Calculated properties

According to transition-state theory on rev-vdW-DF2//r2SCAN+rVV10, the etch step (*Si)3Si• + SF4(g) → (*Si)3SiF + SF3(g) (the dangling bond taking F from SF4) on Si(111), with one H on each top Si atom (1.15 nm² cell) (remark: r2SCAN+rVV10 missed its lab check on barriers; semilocal DFT tends to lower or remove radicals' barriers) has a log10 of the elementary-step rate per free surface site in s⁻¹ from the gas at p = 1 Torr and T = 250 °C of 3.7, a log10 of the elementary-step rate per free surface site in s⁻¹ from the gas at p = 1 Torr and T = 600 °C of 3.1, a log10 of the rate constant in s⁻¹ for reaction from the adsorbed state at 25 °C of 8.0, a log10 of the rate constant in s⁻¹ for reaction from the adsorbed state at 250 °C of 10.2 and a log10 of the rate constant in s⁻¹ for reaction from the adsorbed state at 600 °C of 11.4.

At the ωB97M-V/SMD//B3LYP-D4 with 12 explicit outer waters level, [PtCl3(OH)3]2− in water (octahedral, singlet) shows a net intrinsic atomic orbital charge of the outer-sphere water molecules of -0.50 e.

According to PBEsol, rock-salt LuS [Fm-3m] (r2SCAN structure) has a ballistic conductance per unit area across the (001) plane of 0.733 ×10¹⁵ S/m², a ballistic conductance per unit area across the (110) plane of 0.816 ×10¹⁵ S/m² and a ballistic conductance per unit area across the (111) plane of 0.846 ×10¹⁵ S/m².

At the r2SCAN+rVV10 level, the reaction B-N + HF → B-F + H-N of one molecule with one B-N bond in amorphous sp² network of BN (at one 1.48 Å bond picked for a low transition state, with the attacked B bonded to 3 N, and the leaving N to 3 B at angles of 102° and 143° to the bond) (remark: the glass is a bond-switching model; other bonds change too) shows a ZPE(products) − ZPE(free reactant molecule) − ZPE(empty glass) of 0.15 eV.

According to transition-state theory on rev-vdW-DF2//r2SCAN+rVV10, the reaction [C6H6N]* + Ru(dmbd)(CO)3 → [C6H6N]Ru(dmbd)(CO)2* + CO (Ru(dmbd)(CO)3 = tricarbonyl(2,3-dimethylbutadiene)ruthenium) at a full inhibitor layer of aniline (bound by aniline → C6H6N* + ½ H2; 4.5 per nm²), less one molecule per cell, on TiN(100) (clean surface) (1.78 nm² cell, gas at 10 Pa) (remark: not checked against measurements; an unconfirmed saddle; with estimated vibrations) has a log10 of the net turnover frequency in s⁻¹ at 150 °C, neglecting competing reactions of -27.4, a log10 of the net turnover frequency in s⁻¹ at 250 °C, neglecting competing reactions of -22.7 and a log10 of the net turnover frequency in s⁻¹ at 350 °C, neglecting competing reactions of -19.5.

According to r2SCAN with semicore states, an O atom (bonded to 4 In at 2.11 to 2.37 Å) (the lower in coupling of 2 such) in amorphous In2O3 (defect-free, quenched sample 1) (remark: such values missed their lab check; a learned potential made the glass) has a C_Q (e²qQ/h) of ¹⁷O of -2.95 MHz.

According to r²SCAN, an O atom (bonded to 2 In and 1 Zn; 2.58 Å from the defect) at an O vacancy holding one H (charge -1; as H on metal; the missing O was bonded to 1 In, 1 Ga and 1 Zn; nearest metals Ga at 1.7 Å, Zn at 1.9 Å, Zn at 2.9 Å, In at 3.2 Å and In at 3.6 Å) in amorphous InGaZnO4 of low density (5.24 g/cm³) (remark: not checked against measurements; a learned potential made the glass; it may ionize in a larger cell; metals trap two of the electrons, and in HSE06 such forms are almost never as stable as charge +1; without the cell's charged background, about 0.2 eV higher per unit of positive charge; with the core hole its sign may differ) has an initial-state O 1s core-level shift (CLS) from the mean O binding energy in the defect-free film of -0.34 eV and an initial-state contribution to the O 1s binding energy shift, referenced to the same atom with no defect present of -0.36 eV.

At the rev-vdW-DF2 level, (CH3)2NNH2 adsorbed on Ni(111) (remark: this method missed its lab check on binding energies) shows a harmonic Gibbs free energy of adsorption at 10 Pa and 200 °C of -0.05 eV, a harmonic Gibbs free energy of adsorption at 10 Pa and 300 °C of 0.23 eV and a harmonic Gibbs free energy of adsorption at 10 Pa and 400 °C of 0.49 eV.

According to r²SCAN, Cu on B's site in NbB2 [P6/mmm] has a net Bader charge of copper of -0.70 e, an atomic magnetic moment of copper of 0.0 μ_B, a relaxation volume of 7.6 Å³ and a minimum Cu-B distance of 1.93 Å.

At the HSE06 ΔSCF on r2SCAN geometries level, an O atom (neighbours Ga at 1.87 Å (which has 4 O), Ga at 1.90 Å (5 O), Zn at 1.96 Å (4 O)) in a-Ga-Zn-O (cation ratio Ga:Zn = 1:1) (defect-free, quenched sample 2) (remark: not checked against measurements; a learned potential made the glass) shows an O 1s binding energy relative to the average for oxygen in the defect-free film of -0.47 eV.

According to ωB97X-D3(BJ), gaseous SiMe3(NHSiMe3)⁺ (doublet, cation of: hexamethyldisilazane (HMDS)) has a Hirshfeld charge of the silicon centre of 0.47 e, a least positive Hirshfeld charge on one methyl ligand of 0.00 e, a most positive sum of stockholder (Hirshfeld) atomic charges over one methyl ligand of 0.01 e, a Hirshfeld charge on the trimethylsilylamido ligand of 0.54 e, a Hirshfeld spin population on the central Si atom of 0.04 and a minimum Hirshfeld spin population on a single methyl ligand of 0.02.

At the r2SCAN+rVV10 level, ZrO2 (polar orthorhombic, No. 29) doped with Sc on 6.25% of cation sites and F on 3.12% of anion sites (stress-free, one quasi-random Zr30Sc2O62F2 cell, uniform polarization reversal through the tetragonal structure) shows an average anion displacement relative to the cations of 0.567 Å and an effective charge of an anion over its travel of -1.90 e.